We ran DFT (PBEsol) on the (100) face of PtTe<sub>5</sub> (platinum telluride) in P2/m, #10 (15.3 Å slab) and found that its work function is 4.72 eV.

We ran hybrid DFT (HSE06) on a Se<sub>P</sub> center in BaIrP (barium iridium phosphide) in P2<sub>1</sub>3, #198 (1 in every 8 substituted) and found that its substitution energy is 0.20 eV.

When a neutral Sn-on-Ag antisite in Au2AgIn2Sn in P-4m2 (24-atom cell, from the pure elements) is calculated with optB88-vdW (remark: doubtful: it includes the strain energy of another functional's geometry), the defect formation energy is -0.20 eV.

We ran DFT (r2SCAN) on TiNb4C4 in I4/m and found that its density of states within about 0.4 eV of the Fermi level is 0.404 states/eV per atom.

When the (110) face of HfZr<sub>2</sub>NbN<sub>4</sub> (hafnium zirconium niobium nitride) in P4/mmm, #123 (11.2 Å slab) is calculated with r2SCAN+D3(BJ)-ATM, the work function is 2.26 eV.

We ran hybrid DFT (HSE06) on an In<sub>Y</sub> center in Y<sub>2</sub>MnS<sub>4</sub> (yttrium manganese sulfide) in I4<sub>1</sub>/amd, #141 (1 in every 8 substituted) and found that its theoretical widest gap near the Fermi level is 2.368 eV, its theoretical gap between filled and empty levels is 2.368 eV, its net spin moment of the cell is 20 μB and its largest spin moment on one atom is 4.535 μB.

When a Pd<sub>Ta</sub> center in θ-TaN (5.56% Pd-doped) is calculated with BEEF-vdW, the density of states within about 0.4 eV of the Fermi level is 0.144 states/eV per atom.

When the Nb-Rh-Ni compound NbRhNi<sub>2</sub> in Pmmn, #59 is calculated with SevenNet-l3i5 (machine-learned potential) (remark: without LO-TO splitting), the top optical phonon is 239 cm-1.

When the (11-20) face of Ti<sub>4</sub>C<sub>2</sub>PSe in P-6m2, #187 (6.4 Å slab) is calculated with hybrid DFT (HSE06), the density of states within about 0.2 eV of the Fermi level is 0.339 states/eV per atom.

We ran PBE0 on Bi<sub>2</sub>MoO<sub>6</sub> (bismuth molybdenum oxide) in P4<sub>2</sub>/mnm, #136 and found that its theoretical widest gap near the Fermi level is 2.586 eV and its theoretical gap between filled and empty levels is 2.586 eV. In experiments on Bi2MoO6 (Pca21), the band gap is 2.8 eV.

We ran r2SCAN+D3(BJ) on a neutral K vacancy in K2RuO2F4 in C2/m (36-atom cell) and found that its theoretical widest gap near the Fermi level is 1.231 eV and its theoretical gap between filled and empty levels is 0.000 eV.

We ran DFT (r2SCAN) on a neutral Hf-on-Mn antisite in MnIn2HfO6 in R3 (40-atom cell) and found that its net spin moment of the cell is 15 μB and its largest spin moment on one atom is 4.517 μB.

We ran hybrid DFT (HSE06) on tetragonal perovskite TiSnO<sub>3</sub> and found that its lattice constant a is 3.791 Å, its lattice constant c is 4.660 Å, its density is 5.321 g/cm³, its mean distance to the nearest neighbour is 1.941 Å and its mean distance from Sn to its 8 nearest neighbours is 2.601 Å.

When Ni substituting for Si (site 2 of 2) in alpha-SrSiO3 in C2/c (1 in 6) is calculated with PBEsol+U, the net spin moment of the cell is 4 μB and the largest spin moment on one atom is 2.096 μB.

When a neutral Pd vacancy (site 1 of 4) in LaPd9In2 in P4/mmm (24-atom cell, from the pure elements) is calculated with MACE-MPA-0 (machine-learned potential), the defect formation energy is 1.22 eV.

We ran SG4 on a neutral Ge vacancy (next to 1 Ge, 3 Pd and 5 Zr) in Zr2PdGe2 in C2/m (30-atom cell, from the pure elements) (remark: doubtful: it includes the strain energy of another functional's geometry) and found that its defect formation energy is 2.36 eV.

We ran DFT (PBEsol) on ordered Hf<sub>0.5</sub>Zr<sub>0.5</sub>As<sub>0.5</sub>P<sub>0.5</sub> in P-6m2, #187 and found that its volume is 18.6 Å³/atom.

When a Cu<sub>Fe</sub> center in CaRuFeSi<sub>2</sub> (calcium ruthenium iron silicide) in I-4m2, #119 (1 in every 5 substituted) is calculated with DFT (PBEsol), the substitution energy is -0.15 eV.

When a neutral Ti<sub>Pt</sub> center in Ti<sub>3</sub>Pt<sub>2</sub>NiSi<sub>3</sub> (titanium platinum nickel silicide) in Imm2, #44 (simulation box of 36 atoms) is calculated with r2SCAN+rVV10, the net spin moment of the cell is 4 μB and the largest spin moment on one atom is 1.229 μB.

When a neutral Pt<sub>Ni</sub> center in Ba-Pt-Ni compound BaPt<sub>3</sub>Ni<sub>2</sub> in P6/mmm, #191 (simulation box of 36 atoms) is calculated with SOGGA11, the density of states within about 0.4 eV of the Fermi level is 1.132 states/eV per atom.

We ran vdW-DF-cx+SOC on a (001) film of Fe3Co4 (about 10 Å thick ({100} on the underlying cubic axes)) and found that its density of states within about 0.2 eV of the Fermi level is 0.546 states/eV per atom, its largest spin moment on one atom is 2.645 μB and its largest orbital moment on one atom, in size is 0.074 μB.

We ran vdW-DF3-opt1 on a Sb<sub>Bi</sub> center (11-fold site) in a sheet of Cu-Bi compound CuBi (1 in every 16 substituted) (remark: doubtful: it includes the strain energy of another functional's geometry) and found that its substitution energy is 0.05 eV.

We ran N12 on a neutral V<sub>Se</sub> center (site 3 of 4) in PtZrSe<sub>2</sub>Te<sub>2</sub> in P3m1, #156 (relative to the pure elements, supercell of 36 atoms) (remark: doubtful: it includes the strain energy of another functional's geometry) and found that its defect formation energy is 2.45 eV.

When the (100) face of Sr<sub>3</sub>Al<sub>2</sub>SnGe (strontium aluminum tin germanide) in Imm2, #44 (6.5 Å slab) is calculated with r2SCAN+D3(BJ)-ATM, the density of states within about 0.2 eV of the Fermi level is 0.606 states/eV per atom.

When Ag substituting for Fe (site 2 of 2) in FeSi2 in Cmce (1 in 8) is calculated with DFT (LDA) (remark: doubtful: it includes the strain energy of another functional's geometry), the substitution energy is 4.32 eV.

We ran r2SCAN+SOC on ordered VZn<sub>0.5</sub>Hg<sub>1.5</sub>Ga in Fmmm, #69 and found that its density of states within about 0.4 eV of the Fermi level is 0.508 states/eV per atom and its energy of mixing from VZn2Ga and VHg2Ga in the P4/mmm structure is 26.83 meV/atom.

We ran DFT (PBEsol) on the (100) face of K<sub>2</sub>TlBr<sub>3</sub> (potassium thallium bromide) in Immm, #71 (9.3 Å slab) and found that its surface energy is 0.20 J/m2.

We ran MACE-MPA-0+D3(BJ) (machine-learned potential) on SiAsS in P-1, #2 (remark: without LO-TO splitting) and found that its top optical phonon is 450 cm-1.

We ran hybrid DFT (HSE06) on a neutral Se<sub>Pb</sub> center (site 2 of 2) in Pb<sub>3</sub>SSe<sub>2</sub> in C2/c, #15 (relative to the pure elements, supercell of 36 atoms) and found that its defect formation energy is 2.28 eV.

We ran rMS-RPBEl on an Ag<sub>Mn</sub> center in Mn-Fe-Pd-Ni compound MnFePd<sub>3</sub>Ni<sub>3</sub> in P4mm, #99 (1 in every 4 substituted) and found that its density of states within about 0.4 eV of the Fermi level is 0.625 states/eV per atom, its spin polarisation near the Fermi level is -40.01 %, its net spin moment of the cell is 35.91 μB and its largest spin moment on one atom is 3.901 μB.

When a neutral Zr vacancy in ZrNiCu4 in F-43m (24-atom cell) is calculated with v2-sregTM, the density of states within about 0.4 eV of the Fermi level is 0.548 states/eV per atom.

We ran r2SCAN+D3(BJ) on InGaTe<sub>3</sub> (indium gallium telluride) in Cmc2<sub>1</sub>, #36 and found that its energy of formation is -0.37 eV/atom.